Calculated properties

crystal; case; functional; remark; result
near-interface hydrogen interstitial in a-Al₂O₃/ML-MoS₂; d = 2.4 Å from interface 1 into a-Al₂O₃, bonding: 1 O (q = +1), 1 H (q = -1); TASK; "one site in one model; a metastable level in HSE06; the defect moves or rebonds away from this site; the same calculation in HSE06 missed its lab check"; trap level E_t(0/-1) measured from E_V of the MoS₂ monolayer 0.65 eV
Mo on Si's site near the interface of amorphous SiO2 on monolayer MoS2; 4.2 Å into the amorphous SiO2 from interface 2, at a site bonded to 4 O; HSE06+D3(BJ); "one site in one model; this method missed its lab check"; "trap level E_t(+1/0) measured from E_V of the MoS₂ monolayer 0.54 eV; E_CBM(monolayer MoS₂) − ε(+1/0) 1.58 eV; (+1/0) charge transition level above the VBM of amorphous SiO₂ 3.29 eV; E_C − E_t (+1/0, a-SiO₂) 4.18 eV"